First-principles data

r²SCAN predicts that OsRuBa$_2$O$_6$ [#166] has a formation energy of -2.0 eV/atom. r²SCAN+rVV10 predicts that Pa$_2$CeK$_3$Te$_6$ [#12] has a formation energy of -1.3 eV/atom. r²SCAN predicts that Zn$_7$Au$_4$Cu [#2] has a formation energy of -0.2 eV/atom. r²SCAN+rVV10 gives Tl4BrCl3 [Pmmm] a formation energy of -1.1 eV/atom. r²SCAN predicts that Ag2MnGaS4 [I-4] has a formation energy of -0.6 eV/atom. r²SCAN gives Pd$_4$La$_2$Ge$_3$P [#115] a formation energy of -0.9 eV/atom. r²SCAN gives CmAsO$_3$ [#11] a formation energy of -2.5 eV/atom. r²SCAN predicts that Fe$_4$VZr$_3$ [#123] has a formation energy of 0.0 eV/atom. r²SCAN gives PtNi$_3$ [#12] a formation energy of -0.1 eV/atom. r²SCAN gives Zn$_3$Ag$_8$Ca$_3$ [#71] a formation energy of -0.2 eV/atom. r²SCAN gives TiCrAgS$_4$ [#3] a formation energy of -1.1 eV/atom. r²SCAN gives Ni$_3$Mg$_9$Ca [#12] a formation energy of -0.1 eV/atom. r²SCAN+rVV10 gives LaSr$_2$Sb$_2$ [#164] a formation energy of -1.1 eV/atom. r²SCAN gives scandium monogermanide [#62] a formation energy of -0.9 eV/atom. r²SCAN gives YCo4Ga [F-43m] a formation energy of -0.1 eV/atom. r²SCAN gives Ag(O2)F [C2221] a formation energy of -0.5 eV/atom. r²SCAN+rVV10 gives PaLiNaI$_6$ [#163] a formation energy of -1.3 eV/atom. r²SCAN gives PdY$_4$PSe$_2$ [#10] a formation energy of -1.7 eV/atom. r²SCAN predicts that Pt$_3$Ni$_3$Sc$_2$ [#47] has a formation energy of -0.8 eV/atom. r²SCAN predicts that La4C5Cl2 [C2/m] has a formation energy of -1.0 eV/atom. r²SCAN predicts that NiCe$_2$BaS$_5$ [#140] has a formation energy of -2.0 eV/atom. r²SCAN+U+rVV10 predicts that CoAgCsCl$_4$ [#11] has a formation energy of -1.3 eV/atom. r²SCAN+rVV10 gives Al$_4$AgTe$_7$ [#31] a formation energy of -0.4 eV/atom. r²SCAN+rVV10 predicts that MoW$_2$Se$_4$S$_2$ [#156] has a formation energy of -0.7 eV/atom. r²SCAN gives La4RuPd [C2/c] a formation energy of -0.4 eV/atom. r²SCAN gives Ni$_3$Y$_2$ [#43] a formation energy of -0.3 eV/atom. r²SCAN predicts that AuPdNb$_2$ [#123] has a formation energy of -0.2 eV/atom. r²SCAN predicts that TiZrSi [#129] has a formation energy of -0.8 eV/atom. r²SCAN predicts that Fe$_4$Ta$_5$P$_4$ [#87] has a formation energy of -0.7 eV/atom. r²SCAN predicts that Ca6Si2O [P21/c] has a formation energy of -1.0 eV/atom. r²SCAN gives La6Ru2Rh [C2/m] a formation energy of -0.4 eV/atom. r²SCAN predicts that Al$_2$La$_3$Si$_2$ [#12] has a formation energy of -0.7 eV/atom.